Simulation summary

LAK predicts that BaCl2 (space group P-62m) (-3% uniaxial strain along [0001]) has a strain energy E$_s$ of 3.541 meV atom⁻¹ and a uniaxial stress (+ tensile, − compressive) of -1.222 GPa. PBEsol predicts that trigonal ordered Mg$_{0.25}$Cd$_{0.25}$Zn$_{0.5}$O (space group #156) (P3m1 ordering, 30% unlike pairs) has a harmonic mean of the directional hole effective masses of 0.663 mₑ and an energy relative to the P3m1 ordering with 40% unlike pairs of 1.636 meV atom⁻¹.